DFT results

Task: estimate the one-shot HSE06 on r2SCAN+rVV10 orbitals and geometries result for a free-standing HfO₂ slab (parent phase: polar orthorhombic Pca21, orientation: (011), cation layers: 8) (polar axis along c, 1 H₂O adsorbed on each surface per 37 Å² cell) (remark: not checked against measurements).
Answer: energy of the crystal that it was cut from relative to the bulk monoclinic (P21/c) phase 71.9 meV per cation